Computed values

1. BiSbSeTe2, two-dimensional crystal: LDA (remark: doubtful) E_vac − E_CBM 4.83 eV
2. CsLiCd3O4 (0 1 0) surface in Cm, 3.7 Å thick film: TM E_vac − E_CBM 2.00 eV
3. HgZn2Se2Te (11-20) surface in P3m1, 8.4 Å thick film: HSE06 E_vac − E_CBM 3.96 eV
4. CaCu2GeSe4 (1 0 0) surface in I-42m, 9.1 Å thick film: HSE06 E_vac − E_CBM 3.72 eV
5. Ga2AlBAs4 (11-20) surface in R3m, 3.9 Å thick film: HSE06 E_vac − E_CBM 3.58 eV
6. Ga3TeSeS in Cm, sheet, 1 layer: rVV10 (remark: doubtful) E_vac − E_CBM 4.18 eV
7. Sb2SeTe2 in P-1, two-dimensional crystal, 1L: HISS+SOC E_vac − E_CBM 4.60 eV
8. SrPb2F6 (1 1 0) surface in Immm, 10.1 Å thick film: LDA E_vac − E_CBM 2.74 eV
9. HgTl4S2 (1 0 0) surface in P-1, 11.6 Å thick film: HISS+SOC E_vac − E_CBM 3.28 eV
10. TeSe2 in R-3m, sheet, 3 layers: TPSS E_vac − E_CBM 5.20 eV
11. alpha-cristobalite GeO2 (1 0 1) surface, 12.3 Å thick film: LDA E_vac − E_CBM 5.26 eV
12. CaLaCuTe3 (0 1 0) surface in P2_1/m, 4.3 Å thick film: LDA E_vac − E_CBM 3.70 eV
13. V3Se4 (0 1 0) surface in C2/m, 8.3 Å thick film: r2SCAN (remark: not the ground state; doubtful) E_vac − E_CBM 4.96 eV
14. Pt3TeS4Se, two-dimensional crystal: optB86b-vdW (remark: doubtful) E_vac − E_CBM 4.12 eV
15. Cs2PtHgBr6 (1 0 0) surface in I4/mmm, 15.6 Å thick film: r2SCAN E_vac − E_CBM 4.58 eV
16. WMoSSe3 in P2_1/m, two-dimensional crystal, layer count 2: LDA E_vac − E_CBM 3.96 eV
17. Cd3Zn2S5 (1 0 0) surface in Imm2, 7.9 Å thick film: LDA E_vac − E_CBM 4.08 eV
18. CdO (1 1 0) surface in I4/m, 12.8 Å thick film: PBEsol+D3(BJ) E_vac − E_CBM 5.12 eV
19. MgHgBeS3 (11-20) surface in P3m1, 7.7 Å thick film: r²SCAN+rVV10 E_vac − E_CBM 3.76 eV
20. SrCo4Ge6, (001)-oriented slab, thickness: approx. 8 Å, indexing: ordered cell: vdW-DF-C09 E_vac − E_CBM 4.17 eV
21. HfTi2SiC4 (11-20) surface in P3m1, 5.0 Å thick film: HSE06 E_vac − E_CBM 2.99 eV
22. CoPTe (0 1 0) surface in Pca2_1, 5.8 Å thick film: TM E_vac − E_CBM 4.39 eV
23. NaCrF6 in Fm-3m, (001) surface, 4.1 Å film: PBEsol E_vac − E_CBM 7.05 eV
24. NaCd2InS4 (1 0 0) surface in I-42m, 9.0 Å thick film: HISS E_vac − E_CBM 4.06 eV